tetragonal barium ruthenium arsenide BaRuAs (P4/nmm, tetragonal) was studied in r²SCAN+rVV10, where its cell volume per atom equals 28.5 Å^3/atom.
Within r²SCAN, orthorhombic intermetallic Ni5CuGa6 (Cmmm, orthorhombic) is found to have an avg. Bader vol. (Ni) of 12.1 Å^3, an avg. Bader vol. (Cu) of 11.9 Å^3 and an avg. Bader vol. (Ga) of 12.1 Å^3.
Within r²SCAN, orthorhombic intermetallic V2IrPd3 (Pmm2, orthorhombic) is found to have an avg. Bader charge (V) of 1.20 e, an avg. Bader charge (Ir) of -0.84 e and an avg. Bader charge (Pd) of -0.52 e.
Within r²SCAN, Pd4Pt3Zn (C2/m) is found to have a magnetic moment per atom of 0.13 μB/atom.